DFT results

| formula | case | functional | remark | thermochemical reaction threshold ΔE(0 K) [eV] |
|---|---|---|---|---|
| I atom elimination from ZrCl3I upon gas-phase electron capture to leave the ZrCl3⁻ anion | - | PBE0-D3(BJ)//ωB97X-D3(BJ) | not checked against measurements; a ground state's spin is unsure | 2.12 |
| gas-phase dissociative electron attachment e⁻ + i-Si4H10 → SiH(SiH3)2 + SiH3⁻ | - | PBE0-D3(BJ)//ωB97X-D3(BJ) | not checked against measurements | 1.76 |
| the gas-phase dissociative electron attachment e⁻ + HfCl2(OMe)2 → HfCl2(OMe)⁻ + OCH3 | - | ωB97M-V//ωB97X-D3(BJ) | not checked against measurements | 4.28 |
| reaction PH3(g) + e⁻ → PH2⁺(g) + H(g) + 2e⁻ | - | PBE0-D3(BJ)//ωB97X-D3(BJ) | not checked against measurements | 13.35 |
| gas-phase dissociative ionization e⁻ + CH2tBu → CH3C(CH)(CH3)2 + H⁺ + 2 e⁻ | parent molecule: neopentyl radical | B2GP-PLYP-D3(BJ)//ωB97X-D3(BJ) | not checked against measurements; a ground state's spin is unsure | 18.14 |
| the gas-phase dissociative ionization e⁻ + SiMe2(NMe2)2 → SiMe(NMe2)2 + CH3⁺ + 2 e⁻ | - | r2SCAN-D4//ωB97X-D3(BJ) | not checked against measurements | 13.73 |
| the gas-phase dissociative ionization e⁻ + AlMe(NHMe) → Al(NHMe) + CH3⁺ + 2 e⁻ | - | ωB97M-V//ωB97X-D3(BJ) | not checked against measurements | 11.30 |
| F atom elimination from GaH2F upon gas-phase electron capture to leave the GaH2⁻ anion | - | r2SCAN-D4//ωB97X-D3(BJ) | not checked against measurements | 4.52 |
| the gas-phase dissociative ionization e⁻ + TaCl5 → TaCl4 + Cl⁺ + 2 e⁻ | - | B2GP-PLYP-D3(BJ)//ωB97X-D3(BJ) | not checked against measurements | 16.61 |
| gas-phase dissociative electron attachment e⁻ + GaMe2(SiCl3) → GaMe2⁻ + SiCl3 | - | r2SCAN-D4//ωB97X-D3(BJ) | not checked against measurements | 2.02 |
| gas-phase dissociative ionization e⁻ + tBuSH → (CH3)2CSH⁺ + CH3 + 2 e⁻ | parent molecule: tert-butanethiol | B2GP-PLYP-D3(BJ)//ωB97X-D3(BJ) | not checked against measurements | 9.81 |
| the gas-phase dissociative ionization e⁻ + Zr(O)H → ZrH + O⁺ + 2 e⁻ | - | r2SCAN-D4//ωB97X-D3(BJ) | not checked against measurements; a ground state's spin is unsure | 21.56 |
| gas-phase DEA pathway of Pt(CO)2(PH3) with Pt(CO)2⁻ as the ionic fragment and PH3 as the neutral fragment | - | CCSD(T)//ωB97X-D3(BJ) | not checked against measurements | -0.04 |
| the gas-phase dissociative electron attachment e⁻ + CoOBr → CoO⁻ + Br | - | r2SCAN-D4//ωB97X-D3(BJ) | not checked against measurements; a ground state's spin is unsure | 2.12 |
| gas-phase electron-impact dissociative ionization As(CF3) + e⁻ → As⁺ + CF3 + 2e⁻ | - | ωB97M-V//ωB97X-D3(BJ) | not checked against measurements; an atom's spin-orbit lowering may be too small | 12.02 |
| gas-phase dissociative electron attachment e⁻ + ZnCp2 → ZnCp⁻ + Cp | - | PBE0-D3(BJ)//ωB97X-D3(BJ) | not checked against measurements | 0.66 |